Computed values

1. monoclinic ZrO2 (P21/c), Mg on Zr's site next to Ta on Zr's site, charge -2, spin 1/2, about C1 symmetry, nucleus: O with 3 Zr at 2.13 to 2.27 Å and 1 Ta at 2.19 Å, 2.19 Å from the atom with the most spin: HSE Fermi contact hyperfine coupling a_iso of ¹⁷O 0.68 MHz, ¹⁷O dipolar hyperfine coupling T (A∥ = a_iso + 2T) -3.85 MHz, C_Q(¹⁷O) -1.05 MHz, EFG asymmetry parameter η 0.87, spin-up minus spin-down electron count in the atom's Voronoi cell 0.040 electrons, integrated p spin density inside the atomic PAW sphere 0.008 electrons
2. θ-aluminium oxide, complex formed by a vacant Al site and a substitutional N impurity at the O site, charge -1, spin 1/2, on the Al site with 4 O at a mean 1.77 Å and the O site with 3 Al at a mean 1.79 Å, about C1 symmetry, nucleus: O with 1 N at 1.35 Å and 1 Al at 1.95 Å, 1.35 Å from the atom with the most spin: r2SCAN on HSE06 geometries (remark: this charge is never the stable one; in a test radical the isotropic part was over 25% off the all-electron value) Fermi contact hyperfine coupling a_iso of ¹⁷O -49.9 MHz, ¹⁷O dipolar hyperfine coupling T (A∥ = a_iso + 2T) -53.3 MHz
3. baddeleyite-type hafnium dioxide, complex formed by a substitutional Nb impurity at the Hf site and a substitutional Ca impurity at the Hf site, charge -2, spin 1/2, about C1 symmetry, nucleus: O with 3 Hf at 2.08 to 2.28 Å and 1 Nb at 2.27 Å, 2.27 Å from the atom with the most spin: HSE Fermi contact hyperfine coupling a_iso of ¹⁷O -0.27 MHz, ¹⁷O dipolar hyperfine coupling T (A∥ = a_iso + 2T) -3.15 MHz, spin-up minus spin-down electron count in the atom's Voronoi cell 0.029 electrons, integrated p spin density inside the atomic PAW sphere 0.006 electrons
4. rutile germanium oxide, substitutional Cu impurity at the Ge site, charge +1, spin 2, about C2v symmetry, nucleus: O with 3 Ge at 1.86 to 1.93 Å, 4.45 Å from the atom with the most spin, mean of 4 alike: PBEsol on HSE06 geometries (remark: not a gapped ground state in this method) Fermi contact hyperfine coupling a_iso of ¹⁷O -0.92 MHz, ¹⁷O dipolar hyperfine coupling T (A∥ = a_iso + 2T) -1.79 MHz, C_Q(¹⁷O) 7.15 MHz, spin-up minus spin-down electron count in the atom's Voronoi cell 0.043 electrons
5. magnesia (Fm-3m), complex formed by H in an interstitial position and a substitutional N impurity at the O site, charge +1, spin 1/2, about Cs symmetry, nucleus: O with 6 Mg at 2.05 to 2.12 Å, 3.0 Å from the atom with the most spin, mean of 2 alike: DD-PBE0 on HSE06 geometries Fermi contact hyperfine coupling a_iso of ¹⁷O -0.57 MHz, ¹⁷O dipolar hyperfine coupling T (A∥ = a_iso + 2T) -1.88 MHz, C_Q(¹⁷O) -0.23 MHz, spin-up minus spin-down electron count in the atom's Voronoi cell 0.008 electrons
6. beta-gallia (C2/m), complex formed by a vacant Ga site and a substitutional Ti impurity at the Ga site, charge +1, spin 1/2, on the Ga site with 4 O at a mean 1.84 Å and the Ga site with 4 O at a mean 1.84 Å, about C2 symmetry, nucleus: O with 4 Ga at 1.88 to 2.09 Å, 2.79 Å from the atom with the most spin, mean of 2 alike: PBEsol on HSE06 geometries (remark: the ground state is unsure; may be spin-contaminated) Fermi contact hyperfine coupling a_iso of ¹⁷O -0.79 MHz, ¹⁷O dipolar hyperfine coupling T (A∥ = a_iso + 2T) -6.40 MHz, C_Q(¹⁷O) -2.18 MHz, spin-up minus spin-down electron count in the atom's Voronoi cell 0.037 electrons
7. ordered Hf0.5Zr0.5O2 (Pc), substitutional Mn impurity at the Hf site, polar orthorhombic phase, Hf and Zr in alternate (001) planes, charge 0, spin 3/2, about C1 symmetry, nucleus: O with 1 Mn at 2.00 Å, 1 Hf at 2.13 Å and 2 Zr at 2.13 to 2.31 Å, 2.0 Å from the atom with the most spin: DD-PBE0 on HSE06 geometries Fermi contact hyperfine coupling a_iso of ¹⁷O 0.62 MHz, ¹⁷O dipolar hyperfine coupling T (A∥ = a_iso + 2T) 2.33 MHz, C_Q(¹⁷O) -2.81 MHz, spin-up minus spin-down electron count in the atom's Voronoi cell -0.029 electrons
8. cubic yttrium(III) oxide (Ia-3), complex formed by a substitutional Ge impurity at the Y site and a substitutional Al impurity at the Y site, charge 0, spin 1/2, on the Y site with 6 O at a mean 2.28 Å and the Y site with 6 O at a mean 2.28 Å, about C1 symmetry, nucleus: O with 1 Ge at 1.82 Å and 2 Y at 2.25 to 2.32 Å, 1.82 Å from the atom with the most spin: r2SCAN on HSE06 geometries (remark: this charge is never the stable one; in a test radical the isotropic part was over 25% off the all-electron value) Fermi contact hyperfine coupling a_iso of ¹⁷O -46.3 MHz, ¹⁷O dipolar hyperfine coupling T (A∥ = a_iso + 2T) -14.7 MHz
9. rutile titania, substitutional Os impurity at the Ti site, charge +3, spin 1/2, about D2h symmetry, nucleus: O with 3 Ti at 1.93 to 2.00 Å, 3.5 Å from the atom with the most spin, mean of 4 alike: PBEsol on HSE06 geometries Fermi contact hyperfine coupling a_iso of ¹⁷O -0.04 MHz, ¹⁷O dipolar hyperfine coupling T (A∥ = a_iso + 2T) -0.91 MHz, spin-up minus spin-down electron count in the atom's Voronoi cell 0.004 electrons
10. α-quartz silicon dioxide, complex formed by Li in an interstitial position and a substitutional B impurity at the Si site, charge -1, spin 1/2, about C1 symmetry, nucleus: O with 2 Si at 1.60 to 1.66 Å, 1.66 Å from the atom with the most spin: HSE (remark: this charge is never the stable one) Fermi contact hyperfine coupling a_iso of ¹⁷O -16.7 MHz, ¹⁷O dipolar hyperfine coupling T (A∥ = a_iso + 2T) -2.00 MHz, C_Q(¹⁷O) -5.50 MHz, EFG asymmetry parameter η 0.35, spin-up minus spin-down electron count in the atom's Voronoi cell 0.015 electrons, s contribution to the site's PAW-sphere spin magnetisation 0.002 electrons